| Formula | Symmetry | System | Method | Remark | Result |
|---|---|---|---|---|---|
| Al$_7$Cu | C2/m, #12 | cadmium atom occupying an aluminum lattice site (Cd$_\text{Al}$) (site 1 of 4), on 1 of 21 sublattice sites | PBEsol | - | N(E) within ~0.4 eV of E$_F$ 0.382 states/eV per atom |
| A15 IrTi$_3$ | - | platinum atom occupying an iridium lattice site (Pt$_\text{Ir}$), on 1 of 8 sublattice sites | r2SCAN | - | N(E) within ~0.4 eV of E$_F$ 1.199 states/eV per atom |
| Br$_6$IrRu | P$\bar{3}$1m, #162 | - | PBE+D3(BJ) | - | N(E) within ~0.4 eV of E$_F$ 0.372 states/eV per atom |
| Co$_5$Pd$_2$ | R$\bar{3}$m, #166 | - | PBE | - | N(E) within ~0.4 eV of E$_F$ 1.091 states/eV per atom; near-E$_F$ spin polarization -66.35 %; largest local magnetic moment (spin contribution) 1.863 Bohr magnetons |
| bcc V | - | - | r2SCAN | - | N(E) within ~0.4 eV of E$_F$ 1.575 states/eV per atom |
| CuAl5 | P-3m1 | neutral Al vacancy (site 2 of 5), 48-atom cell | LDA | - | N(E) within ~0.4 eV of E$_F$ 0.376 states/eV per atom |
| IrO$_4$Ru | P$\bar{4}$2$_1$m, #113 | - | LDA | - | N(E) within ~0.4 eV of E$_F$ 0.492 states/eV per atom |
| BaCaNbO$_6$Ti | Pmmm, #47 | - | PBEsol | - | N(E) within ~0.4 eV of E$_F$ 0.206 states/eV per atom |
| Al2Cu | P-3m1 | neutral Al vacancy, 27-atom cell | PBE | - | N(E) within ~0.4 eV of E$_F$ 0.309 states/eV per atom |
| C15 TaV$_2$ | - | tungsten atom occupying a tantalum lattice site (W$_\text{Ta}$), on 1 of 8 sublattice sites | r2SCAN | - | N(E) within ~0.4 eV of E$_F$ 1.286 states/eV per atom |
| CHf$_3$N$_2$ | P2/m, #10 | oxygen atom occupying a nitrogen lattice site (O$_\text{N}$) (site 1 of 3), on 1 of 8 sublattice sites | PBE | - | N(E) within ~0.4 eV of E$_F$ 0.262 states/eV per atom |
| MoS$_2$Se$_2$Ti | P3m1, #156 | bismuth atom occupying a titanium lattice site (Bi$_\text{Ti}$), on 1 of 4 sublattice sites | PBE+D3(BJ) | - | N(E) within ~0.4 eV of E$_F$ 0.320 states/eV per atom |
| NbNi$_3$ | Pmmn, #59 | iron atom occupying a niobium lattice site (Fe$_\text{Nb}$), on 1 of 8 sublattice sites | PBEsol | - | N(E) within ~0.4 eV of E$_F$ 0.723 states/eV per atom; near-E$_F$ spin polarization -4.11 %; net μ$_{spin}$ per cell 3.398 Bohr magnetons; largest local magnetic moment (spin contribution) 2.747 Bohr magnetons |
| Al$_3$NiPtRu | C2/m, #12 | - | SCAN | - | N(E) within ~0.4 eV of E$_F$ 0.348 states/eV per atom |
| MoS$_4$V | P$\bar{6}$m2, #187 | - | rev-vdW-DF2 | - | N(E) within ~0.4 eV of E$_F$ 0.320 states/eV per atom; near-E$_F$ spin polarization -15.50 %; largest local magnetic moment (spin contribution) 0.643 Bohr magnetons |
| Al$_6$MoNb | P4/mmm, #123 | germanium atom occupying an aluminum lattice site (Ge$_\text{Al}$) (next to 8 Al and 4 Mo), on 1 of 24 sublattice sites | r2SCAN | - | N(E) within ~0.4 eV of E$_F$ 0.360 states/eV per atom |
| Ru3Pt | Pmm2 | Zn substituting for Pt, 25% Zn | rSCAN | - | N(E) within ~0.4 eV of E$_F$ 0.979 states/eV per atom |
| AsGa$_3$NP | P3m1, #156 | sulfur atom occupying an arsenic lattice site (S$_\text{As}$), on 1 of 4 sublattice sites | PBEsol | - | N(E) within ~0.4 eV of E$_F$ 0.089 states/eV per atom |
| O$_5$RuW | Amm2, #38 | - | PBEsol | - | N(E) within ~0.4 eV of E$_F$ 0.258 states/eV per atom |
| fluorite-type NiSi$_2$ | - | - | SCAN | - | N(E) within ~0.4 eV of E$_F$ 0.278 states/eV per atom |
| PdPt$_3$Si$_4$ | Pmc2$_1$, #26 | gallium atom occupying a platinum lattice site (Ga$_\text{Pt}$) (site 1 of 3), 8.33% Ga substitution | PBEsol | - | N(E) within ~0.4 eV of E$_F$ 0.294 states/eV per atom |
| δ-MoN | P6$_3$mc, #186 | neutral interstitial carbon (C$_\text{i}$), 32-atom supercell | revPBE | - | N(E) within ~0.4 eV of E$_F$ 0.419 states/eV per atom |
| STeW | P3m1, #156 | neutral tellurium monovacancy (V$_\text{Te}$) (site 3 of 4), 36-atom supercell | PBE | doubtful | N(E) within ~0.4 eV of E$_F$ 0.102 states/eV per atom |
| MoS$_8$TaW$_2$ | Pmm2, #25 | - | GFN1-xTB (tight binding) | - | N(E) within ~0.4 eV of E$_F$ 0.281 states/eV per atom |
| NbTi3Si2Ge2 | Pmmm | Al substituting for Ge, 25% Al | MS2 | - | N(E) within ~0.4 eV of E$_F$ 0.576 states/eV per atom |
| AuPdSn$_8$ | C222, #21 | - | PBE | - | N(E) within ~0.4 eV of E$_F$ 0.452 states/eV per atom; energy relative to the composition-weighted average of AuSn$_4$ and PdSn$_4$ in their Ccce forms 0.549 meV/atom |
| Co$_2$PdPtSi$_4$ | Pm, #6 | - | r2SCAN | - | N(E) within ~0.4 eV of E$_F$ 0.233 states/eV per atom |
| WMoSi2 | P-6m2 | neutral Si vacancy, 36-atom cell | PBE | - | N(E) within ~0.4 eV of E$_F$ 0.508 states/eV per atom |
| PtRhRu$_2$ | P3m1, #156 | cobalt atom occupying a ruthenium lattice site (Co$_\text{Ru}$) (next to 3 Pt and 9 Ru), 25% Co substitution | PBEsol | - | N(E) within ~0.4 eV of E$_F$ 1.246 states/eV per atom; near-E$_F$ spin polarization -5.38 %; net μ$_{spin}$ per cell 2.041 Bohr magnetons; largest local magnetic moment (spin contribution) 1.592 Bohr magnetons |
| cubic Laves phase LaNi$_2$ | - | zinc atom occupying a nickel lattice site (Zn$_\text{Ni}$), on 1 of 16 sublattice sites | r2SCAN | - | N(E) within ~0.4 eV of E$_F$ 0.668 states/eV per atom |
| rutile-type O$_2$W | - | - | WC | doubtful | N(E) within ~0.4 eV of E$_F$ 0.291 states/eV per atom |
| Al$_3$Ti | C2/m, #12 | neutral titanium monovacancy (V$_\text{Ti}$), 24-atom supercell | SCAN | - | N(E) within ~0.4 eV of E$_F$ 0.581 states/eV per atom |